First-principles data

formula  symmetry  functional  result
ScBS3  R-3c  DFT (PBEsol)  elastic constant C13 55.71 GPa; elastic constant C33 84.85 GPa; elastic constant C44 35.42 GPa; ν (Hill average) 0.315; aggregate compressional wave velocity VP 6.733 km/s; polycrystalline transverse sound velocity 3.503 km/s
TiIrRhIn  I-4m2, #119  DFT (PBEsol)  elastic constant C13 177.3 GPa; elastic constant C33 314.2 GPa; elastic constant C44 106.8 GPa; ν (Hill average) 0.316; aggregate compressional wave velocity VP 5.218 km/s; polycrystalline transverse sound velocity 2.708 km/s
Hf2Ir  I4/mmm  DFT (PBEsol)  elastic constant C13 148.0 GPa; elastic constant C33 204.3 GPa; elastic constant C44 101.8 GPa; Drude ħω_p (rms average over x, y and z) 4.091 eV; Drude ħω_p (ab-plane component) 3.880 eV; intraband plasma frequency ωp (E ∥ c) 4.485 eV
MgCdZnO3  P6_3mc, #186  DFT (PBEsol)  elastic constant C13 91.62 GPa; elastic constant C33 197.4 GPa; elastic constant C44 27.41 GPa; ν (Hill average) 0.374; aggregate compressional wave velocity VP 5.526 km/s; polycrystalline transverse sound velocity 2.482 km/s